Simulation summary

At the transition-state theory on optB88-vdW//r2SCAN+rVV10 level, the reaction Hf(NMe2)4 → HfC8H24N4(H)* (in which the surface's O-H bond parts, with what it took from the surface in brackets; Hf(NMe2)4 = tetrakis(dimethylamido)hafnium) at a full inhibitor layer of iodoethane (bound by EtI → C2H5* + I*; 1.7 per nm²), less one molecule per cell, on a-HfO2 with an OH site density of 6.7 sites/nm² (1.19 nm² supercell, gas pressure 10 Pa) (remark: not checked against measurements; one patch of a glass that a learned potential made; the product can fall back, so it assumes a further step that takes 1 s; with estimated vibrations) shows a log10 of the site-normalised net rate (s⁻¹) at 150 °C, parallel reactions not considered of 4.1, a log10 of the site-normalised net rate (s⁻¹) at 250 °C, parallel reactions not considered of 0.2 and a log10 of the site-normalised net rate (s⁻¹) at 350 °C, parallel reactions not considered of -3.2.

According to transition-state theory on rev-vdW-DF2//r2SCAN+rVV10, the reaction O-H* + Ru(tmm)(CO)3 → O-Ru(CO)3(tmm·H)* (Ru(tmm)(CO)3 = tricarbonyl(trimethylenemethane)ruthenium) at a full inhibitor layer of (3-aminopropyl)triethoxysilane (bound by APTES + H* → SiC7H18NO2* + C2H6O; 1.4 per nm²), less one molecule per cell, on a-SiO2 with an OH site density of 4.1 sites/nm² (1.45 nm² supercell, gas pressure 10 Pa) (remark: not checked against measurements; from a constrained structure, not a true saddle; one patch of a glass that a learned potential made; the product can fall back, so it assumes a further step that takes 1 s; the slab has a lower form; with estimated vibrations) has a log10 of the site-normalised net rate (s⁻¹) at 150 °C, parallel reactions not considered of -9.6, a log10 of the site-normalised net rate (s⁻¹) at 250 °C, parallel reactions not considered of -8.9 and a log10 of the site-normalised net rate (s⁻¹) at 350 °C, parallel reactions not considered of -9.7.

According to transition-state theory on ωB97M-V//r2SCAN+rVV10, the reaction Mo(CO)6 → Mo(CO)5* + CO at a full inhibitor layer of 2,2,6,6-tetramethyl-3,5-heptanedione (enol) (bound by Hthd + OH* → C11H19O2* + H2O; 1.8 per nm²), less one molecule per cell, on a-Al2O3 with an OH site density of 7.2 sites/nm² (1.11 nm² supercell, gas pressure 10 Pa) (remark: not checked against measurements; one patch of a glass that a learned potential made; the slab has a lower form; with estimated vibrations) has a log10 of the site-normalised net rate (s⁻¹) at 150 °C, parallel reactions not considered of -6.7, a log10 of the site-normalised net rate (s⁻¹) at 250 °C, parallel reactions not considered of -5.5 and a log10 of the site-normalised net rate (s⁻¹) at 350 °C, parallel reactions not considered of -4.8.

According to transition-state theory on rev-vdW-DF2//r2SCAN+rVV10, the reaction HfCp(OMe)3 → C8H13HfO3* + H* (by C-H scission; HfCp(OMe)3 = (cyclopentadienyl)trimethoxohafnium) at a full inhibitor layer of (dimethylamino)trimethylsilane (bound by SiMe3(NMe2) → SiC5H14N* + ½ H2; 2.0 per nm²), less one molecule per cell, on clean W(110) (1.48 nm² supercell, gas pressure 10 Pa) (remark: not checked against measurements; other bonds change too; with estimated vibrations) has a log10 of the site-normalised net rate (s⁻¹) at 150 °C, parallel reactions not considered of 3.9, a log10 of the site-normalised net rate (s⁻¹) at 250 °C, parallel reactions not considered of 4.1 and a log10 of the site-normalised net rate (s⁻¹) at 350 °C, parallel reactions not considered of 4.1.

At the transition-state theory on optB88-vdW//r2SCAN+rVV10 level, the reaction Ru(tmm)(CO)3 → Ru(tmm)(CO)2* + CO* (Ru(tmm)(CO)3 = tricarbonyl(trimethylenemethane)ruthenium) at a full inhibitor layer of hexanethiol (bound by HexSH → C6H13S* + ½ H2; 6.1 per nm²), less one molecule per cell, on clean Cu(111) (1.48 nm² supercell, gas pressure 10 Pa) (remark: not checked against measurements; an unconfirmed saddle; the inhibitors move aside, over an unknown barrier; the product can fall back, so it assumes a further step that takes 1 s; with estimated vibrations) shows a log10 of the site-normalised net rate (s⁻¹) at 150 °C, parallel reactions not considered of -42.2, a log10 of the site-normalised net rate (s⁻¹) at 250 °C, parallel reactions not considered of -36.6 and a log10 of the site-normalised net rate (s⁻¹) at 350 °C, parallel reactions not considered of -32.8.

At the transition-state theory on rev-vdW-DF2//r2SCAN+rVV10 level, the reaction MoO2Cl2 → MoOCl2* + O* at a full inhibitor layer of methanesulfonic acid (bound by MeSO3H → CH3SO3* + ½ H2; 5.9 per nm²) on clean Mo(110) (1.54 nm² supercell, gas pressure 10 Pa) (remark: not checked against measurements; an inhibitor lifts off the surface, over an unknown barrier; from a constrained structure, not a true saddle; includes a rearrangement of the surface; the inhibitors move aside, over an unknown barrier; the product can fall back, so it assumes a further step that takes 1 s; the top may be a constrained point on the way into the layer; with estimated vibrations) shows a log10 of the site-normalised net rate (s⁻¹) at 250 °C, parallel reactions not considered of -9.9, a log10 of the site-normalised net rate (s⁻¹) at 400 °C, parallel reactions not considered of -10.9 and a log10 of the site-normalised net rate (s⁻¹) at 550 °C, parallel reactions not considered of -11.5.

According to transition-state theory on ωB97M-V//r2SCAN+rVV10, the reaction [C4H9S]* + Ru(tmm)(CO)3 → [C4H9S]Ru(tmm)(CO)2* + CO (Ru(tmm)(CO)3 = tricarbonyl(trimethylenemethane)ruthenium) at a full inhibitor layer of butanethiol (bound by BuSH + OH* → C4H9S* + H2O; 3.1 per nm²), less one molecule per cell, on a-Ta2O5 with an OH site density of 4.7 sites/nm² (1.27 nm² supercell, gas pressure 10 Pa) (remark: not checked against measurements; an unconfirmed saddle; one patch of a glass that a learned potential made; the slab has a lower form; with estimated vibrations) has a log10 of the site-normalised net rate (s⁻¹) at 150 °C, parallel reactions not considered of -13.4, a log10 of the site-normalised net rate (s⁻¹) at 250 °C, parallel reactions not considered of -11.1 and a log10 of the site-normalised net rate (s⁻¹) at 350 °C, parallel reactions not considered of -9.5.

According to transition-state theory on optB88-vdW//r2SCAN+rVV10, the reaction Ru(EtCp)2 → C14H17Ru* + H* (by C-H scission; Ru(EtCp)2 = bis(ethylcyclopentadienyl)ruthenium) at a full inhibitor layer of benzaldehyde (bound by benzaldehyde → C7H5O* + ½ H2; 2.5 per nm²) on clean Ru(0001) (1.57 nm² supercell, gas pressure 10 Pa) (remark: not checked against measurements; assumes that the H is carried off; the inhibitors move aside, over an unknown barrier; with estimated vibrations) has a log10 of the site-normalised net rate (s⁻¹) at 150 °C, parallel reactions not considered of -10.9, a log10 of the site-normalised net rate (s⁻¹) at 250 °C, parallel reactions not considered of -9.1 and a log10 of the site-normalised net rate (s⁻¹) at 350 °C, parallel reactions not considered of -7.9.